DFT results

Q: What does r²SCAN+U give for Sr2MnZrO6 (strontium manganese zirconium oxide) (Fm-3m, No. 225)?
A: The magnetisation μ_0M is 0.00 T.

Task: estimate the r2SCAN result for LaFe2Si2 (lanthanum iron silicide) (I4/mmm, No. 139).
Answer: magnetisation μ_0M 0.00 T and modulus of the electron spin polarization P(E_F) 0.0 %